Formula  Symmetry  Case  Theory  Result
Pt<sub>5</sub>SSe<sub>8</sub>Te  P3m1, trigonal  -  rVV10  mean density of states in a window of roughly ±0.4 eV centred on E<sub>F</sub> 0.319 states/eV per atom
TiV<sub>2</sub>N (titanium vanadium nitride)  P4/nmm, tetragonal  neutral v<sub>N</sub>, calculated in a cell of 32 atoms  HSE06 hybrid DFT  mean density of states in a window of roughly ±0.4 eV centred on E<sub>F</sub> 0.643 states/eV per atom
Ti-Pd-Ag compound Ti<sub>3</sub>Pd<sub>4</sub>Ag  Pmma, orthorhombic  Zn<sub>Pd</sub> (site 2 of 2), 1/16 substitution  GGA-PBEsol  mean density of states in a window of roughly ±0.4 eV centred on E<sub>F</sub> 0.878 states/eV per atom; near-E<sub>F</sub> spin polarization 4.14 %; net spin magnetic moment per cell 2.814 μ_B; largest on-site spin moment 0.341 μ_B
VSn<sub>4</sub>S<sub>3</sub>Se<sub>7</sub>  P3m1, trigonal  -  DFT-LDA  mean density of states in a window of roughly ±0.4 eV centred on E<sub>F</sub> 0.309 states/eV per atom; near-E<sub>F</sub> spin polarization 55.90 %; largest on-site spin moment 1.801 μ_B
Pd<sub>3</sub>AuSb<sub>8</sub> (palladium gold antimonide)  R-3, rhombohedral  In<sub>Sb</sub> (next to 1 Au, 2 Pd and 1 Sb), 1/16 substitution  TASK  mean density of states in a window of roughly ±0.4 eV centred on E<sub>F</sub> 0.314 states/eV per atom
B2 TiRu  -  -  r2SCAN+D3(BJ)-ATM+SOC  mean density of states in a window of roughly ±0.4 eV centred on E<sub>F</sub> 0.249 states/eV per atom
La-Au-Cu-Al compound La<sub>2</sub>Au<sub>3</sub>CuAl<sub>4</sub>  P-4m2, tetragonal  -  r2SCAN+SOC  mean density of states in a window of roughly ±0.4 eV centred on E<sub>F</sub> 0.499 states/eV per atom
Cu2FeGeSe4  Fmm2  Al substituting for Ge, 1 in 4  r2SCAN meta-GGA  mean density of states in a window of roughly ±0.4 eV centred on E<sub>F</sub> 0.409 states/eV per atom; net spin magnetic moment per cell 0.071 μ_B; largest on-site spin moment 3.432 μ_B